Calculated properties

amorphous HfO₂ surface with OH at an areal density of 6.7 nm⁻², surface O atom (bonded to Hf, and to Mo of the adsorbate; accepting an H bond from O; level with the adsorbate-free surface's top heavy atom) beside reacted MoOCl4 (split into Cl3MoO (on O) and Cl (on Hf)), adsorbate coverage of 0.84 per nm² | r2SCAN ΔSCF on r2SCAN+rVV10 geometries (remark: its lab check passed, but had no case like this; one small patch, and a learned potential made the glass; other products may be lower) | O 1s core-electron binding energy (CEBE) from the adsorbate-free substrate's vacuum level on a scale anchored to one measured line 535.43 eV | ΔEB(O 1s) relative to the substrate line 1.08 eV | initial-state contribution to the substrate-referenced oxygen 1s binding-energy shift 1.28 eV | O 1s XPS shift due to final-state effects, measured from the substrate's own peak -0.20 eV
ferroelectric t-PbTiO₃(001) (P4mm) between (001)-oriented platinum plates with no voltage across them, 13 cation planes thick, ending in TiO2, fcc Pt strained to fit the film, abrupt single-domain model, planes counted from the interface that the polarization points away from | r2SCAN+rVV10 (remark: not checked against measurements) | cation–anion polar displacement along the film normal in cation plane 7 0.31 Å | cation–anion polar displacement along the film normal in cation plane 8 0.41 Å | cation–anion polar displacement along the film normal in cation plane 9 0.31 Å | cation–anion polar displacement along the film normal in cation plane 10 0.41 Å | cation–anion polar displacement along the film normal in cation plane 11 0.31 Å | cation–anion polar displacement along the film normal in cation plane 12 0.36 Å
third transition state in the aqueous cleavage of the Si-N bond of Si(OH)2-NH in the ring Si(OH)2NH(SiH2NH)3 (a cluster model of silicon nitride) by water (helped by H3PO4), 3 further explicit waters, etchant at 1 mol/L, associative path; at this point: Si-N breaks | ωB97M-V/SMD//B3LYP-D4 | Si–N(leaving group) Wiberg bond index 0.19 | intrinsic atomic orbital partial charge on the central silicon atom 1.84 e | IAO partial charge of the leaving nitrogen atom -0.99 e
free pair of neutral tin and iridium atoms, lowest electronic state found, relative to the separated-atom limit | scalar-relativistic CCSD(T) (remark: not checked against measurements) | interatomic potential at 0.9 Å 481.5 eV | interatomic potential at 1 Å 305.2 eV
body-centred cubic molybdenum (110) surface carrying one tantalum adatom per surface cell, simulation cell covering 112 Å² of surface | DFT-r2SCAN | mean Mo-Ta bond length between added atoms and substrate 2.64 Å
Si₂ON₂ (Cmc2₁, orthorhombic), Ru-on-Si substitution | DFT-r2SCAN | nearest-neighbour Ru–N distance, charge state -3 2.01 Å | ruthenium displacement from the lattice site in the -3 charge state 0.64 Å | nearest-neighbour Ru–N distance, charge state -4 2.06 Å | ruthenium displacement from the lattice site in the -4 charge state 0.68 Å
monoclinic ZrO₂, C in an interstitial position, charge -1, spin 1/2, about C1 symmetry, nucleus: O with 1 C at 1.40 Å and 3 Zr at 2.12 to 2.34 Å, 1.4 Å from the atom with the most spin | r2SCAN on HSE06 geometries (remark: this charge is never the stable one; in a test radical the isotropic part was over 25% off the all-electron value) | isotropic hyperfine interaction with the oxygen-17 nucleus -27.0 MHz | A_dip(¹⁷O) (A∥ = A_iso + 2A_dip) -22.8 MHz
dissociation of adsorbed SiCl₂N(CH₃)₂ into adsorbed N(CH₃)₂ and adsorbed SiCl₂ on the Ru/Si-terminated (110) surface of CsCl-type RuSi | rev-vdW-DF2 | nitrogen-silicon distance in the activated complex (bond being broken) 2.79 Å | magnitude of the imaginary vibrational wavenumber at the saddle point, slab kept rigid 175 cm^-1 | net atomic Bader charges summed over the adsorbate in the transition state -0.50 e | ZPE correction to Ea,fwd -0.07 eV